{"compound": "Cl at the fcc Rh Σ5 (310)[001] symmetric tilt GB", "system": "most stable interstitial site, one solute atom per 0.91 nm²", "method": "r2SCAN", "remark": "this method missed its lab check", "energy of the segregated solute minus that of the solute on a substitutional site in bulk Rh [eV]": -1.25}